First-principles data

When the gas-phase reaction InCpCl2 → InCl2 + Cp is calculated with PBE0-D3(BJ), the min. d(In-C) to the dissociating ligand, reactant structure is 2.307 angstrom, the upper end of the range of In–C distances to the leaving ligand in the optimized reactant structure is 3.280 angstrom, the total Wiberg-Mayer bond order to the dissociating ligand is 1.02, the Bader charge of the leaving ligand in the reactant is -0.34 e and the bond snapping energy (electronic, unrelaxed fragments) is 247 kJ/mol.